Calculated properties

| compound | space group | case | functional | result |
|---|---|---|---|---|
| W$_{3}$Mo$_{3}$PtAg | Pmmm | - | PBEsol | θ$_{D}$ from elastic constants 373.1 K |
| Cd$_{2}$ZnTe$_{3}$ | P3m1 | -1.2% biaxial strain in the (0001) plane | PBE | out-of-plane strain ε$_{⊥}$ for the (0001) orientation 0.838 % |